According to MS-B86bl, a neutral v_C center (next to 3 Mo and 3 Nb) in TaNbMo2C2 [P3m1] (relative to the pure elements, supercell of 24 atoms) (remark: doubtful: it includes the strain energy of another functional's geometry) has a defect formation energy of 2.31 eV.

At the PBEsol+DMFT level, hcp Ru [P63/mmc] shows a computed band gap of 0.00 eV. In experiments on it, the band gap is 0 eV (hexagonal, a metal, no gap).

At the vdW-DF-C09 level, a (10-10)-oriented Ta3W4Mo2 surface [P-3m1] (thickness t = 7.8 Å) shows a surface energy of 3.89 J/m².

According to WC, BaCu2Al [R-3m] has a density of states within about 0.2 eV of the Fermi level of 0.520 states/eV per atom and a mean Fermi velocity of 5.751 10⁵ m/s.

At the TM level, a neutral v_Te center (site 3 of 7) in Nb3WSeTe7 [Cm] (relative to the pure elements, supercell of 36 atoms) (remark: doubtful: it includes the strain energy of another functional's geometry) shows a defect formation energy of 2.92 eV.

According to DFT-PBEsol, the (100) surface of LaAu2ZnGa [I-4m2] (8.6 Å film) has a surface energy of 1.14 J/m².

At the MS2 level, Ta2PTe7I2 [P1] (dopants close together) shows a computed widest gap near the Fermi level of 0.433 eV and a computed gap between filled and empty levels of 0.433 eV.

According to DFT-r2SCAN, Cu substituting for Au in BaCa2Au2 [I4/mmm] (1 in 10) has a substitution energy of 1.75 eV.

According to DFT-HSE06, Sn substituting for In (site 1 of 4) in In4Al3As6Sb [Cm] (1 in 12) has a computed widest gap near the Fermi level of 0.611 eV and a computed gap between filled and empty levels of 0.000 eV.

According to DFT (LDA), a Zn_Ga center in Ti4GaGeN2 [P-6m2] (1 in every 4 substituted) has a density of states within about 0.4 eV of the Fermi level of 0.491 states/eV per atom.

According to DFT-r2SCAN, a neutral v_Al center in Nb2RhAl3 [P6_3/mmc] (relative to the pure elements, supercell of 36 atoms) has a defect formation energy of 3.19 eV.

According to DFT-PBEsol, In4PAsSb2 [P3m1] has an elastic constant C44 of 18.83 GPa, a Poisson's ratio (Hill average) of 0.306, a Vickers hardness (empirical estimate) of 3.337 GPa, a longitudinal speed of sound in a polycrystal of 3.793 km/s, a transverse speed of sound in a polycrystal of 2.006 km/s and an elastic Debye temperature of 213.5 K.

At the RS-DDH level, a Ta_Zn center in orthorhombic ZnSiN2 (1 in every 8 substituted) (remark: doubtful) shows a computed widest gap near the Fermi level of 3.120 eV, a net spin moment of the cell of 1 μB and a largest spin moment on one atom of 0.549 μB.

According to DFT-PBEsol, a (100)-oriented Zn2Sn2GeO8 surface [C2/m] (thickness t = 10.4 Å) has an electron affinity of 5.37 eV.

At the DFT-HSE06 level, a neutral v_O center (site 3 of 3) in Sr2Zn3O5 [Immm] (relative to the pure elements, supercell of 50 atoms) (remark: doubtful: it includes the strain energy of another functional's geometry) shows a defect formation energy of 4.15 eV.

According to DFT-PBEsol, the (110) surface of CdCN2 [I-42d] (10.3 Å film) has an ionization potential of 6.00 eV.

According to GFN1-xTB (tight binding), NbW4S10 [Cm] has a density of states within about 0.4 eV of the Fermi level of 0.366 states/eV per atom.

According to DFT-PBEsol, a (0001)-oriented Mg3Au2Ag2 surface [R-3m] (thickness t = 20.1 Å) has a surface energy of 1.05 J/m².

According to DFT-r2SCAN, a neutral v_Ti center (next to 1 N and 2 O) in Ti8N4O [P-4m2] (26-atom simulation cell) has a mean outward shift of the defect site's first shell of neighbours of 0.007 Å and a largest shift of a host atom of 0.182 Å.

At the MACE-MPA-0 (machine-learned potential) level, AlIn3Ge4O14 [R-3m] shows a bulk modulus of 187 GPa.

According to PET-OMAD-S (machine-learned potential), La6SbBiAs4 [C2] has an energy of formation of -1.23 eV per atom.

According to PET-MAD-S 1.6 (machine-learned potential), Rh2Pt3 [I4/mmm] has a bulk modulus of 231 GPa.

At the DFT-r2SCAN level, a film with its surfaces parallel to the (11-20) planes of BaSrCu2Si2 (roughly 8 Å in thickness, outermost Ba sites occupied by La) shows a work function of 3.44 eV.

At the DFT-r2SCAN level, a (10-10)-oriented Y2Ir3Ga surface [P6_3/mmc] (thickness t = 9.5 Å) shows a work function of 3.44 eV.

At the DFT-PBEsol level, a (110)-oriented Ti4Nb3 surface [I4/mmm] (thickness t = 6.9 Å) shows a surface energy of 2.09 J/m².

According to DFT-PBEsol, Ba2InO3Br [P4/nmm] has a computed smallest direct gap of 2.398 eV.

At the DFT (LDA) level, a (010)-oriented FePt3Ni4 surface [Immm] (thickness t = 5.6 Å) shows a work function of 5.21 eV.

At the DFT-r2SCAN level, a neutral v_Sc center (site 3 of 3) in Sc5AuAl4 [P4/mmm] (40-atom simulation cell) shows a mean outward shift of the defect site's first shell of neighbours of -0.074 Å and a largest shift of a host atom of 0.713 Å.

At the PET-OMat-S+D3(BJ) (machine-learned potential) level, W3Se3S2Te [Cm] shows an energy of formation of -0.59 eV per atom.

According to LC-ωPBE, a Sn_Pb center in rock-salt PbS (12.5% Sn substitution) (remark: doubtful: the cell, or its vacuum, may be too small for this result) has a computed widest gap near the Fermi level of 4.177 eV and a computed gap between filled and empty levels of 4.177 eV. When undoped PbS (NaCl type, Fm-3m) is measured, the band gap is 0.42 eV (300 K, direct).

At the HISS level, LaPt2Zn2 [P2/m] shows a density of states within about 0.4 eV of the Fermi level of 0.365 states/eV per atom.

At the DFT-HSE06 level, a neutral v_Ga center (5-fold site) in La2Pd4Ga3Si [C222] (relative to the pure elements, supercell of 30 atoms) (remark: doubtful: it includes the strain energy of another functional's geometry) shows a defect formation energy of 1.83 eV.